r²SCAN gives CaYIrGe2 (#12) a shortest Ir–Ge distance of 2.46 Å, a shortest Y–Ge distance of 2.99 Å and a shortest Ca–Ge distance of 3.06 Å.

r²SCAN predicts that Y(IO3)3 (#14) has an Y-site Vzz of -5.17 ×10²¹ V/m² and a (Vxx − Vyy)/Vzz at the Y site of 0.99.

r²SCAN gives Sc2Ni2Rh4B (#139) an elastic stiffness C11 of 338 GPa, an elastic stiffness C12 of 114 GPa, an elastic stiffness C13 of 150 GPa, an elastic stiffness C33 of 278 GPa, an elastic stiffness C44 of 87.7 GPa and an elastic stiffness C66 of 75.9 GPa.

r2SCAN+U gives Na2CoFeF8 (#65) a formation energy from the elements of -2.62 eV/atom.

r²SCAN gives TiNbMo6 (Amm2) a Mo–Mo nearest-neighbor distance of 2.73 Å, a shortest Nb–Mo distance of 2.73 Å and a shortest Ti–Mo distance of 2.73 Å.

r2SCAN+rVV10 predicts that Sr2NiPt (#160) has an elastic stiffness C11 of 88.8 GPa, an elastic stiffness C12 of 34.0 GPa, an elastic stiffness C13 of 9.0 GPa, an elastic stiffness C33 of 40.6 GPa, an elastic stiffness C44 of 4.9 GPa and an elastic stiffness C14 of 2.1 GPa.

r²SCAN gives KSi2N3 (#36) a rate of change of the band gap with pressure of 3.8 meV/GPa, a theoretical band gap volume deformation potential of -0.76 eV and a bulk modulus of elasticity of 199 GPa.

r2SCAN with spin–orbit coupling predicts that Ba2ZnHfSe5 (#36) has a valence-band split-off energy of 0.32 eV, a spin splitting ΔEVB of 0.00 meV, a valence-band linear Rashba/Dresselhaus spin-splitting coefficient of 0.09 eV Å and a conduction-electron spin splitting of 0.00 meV.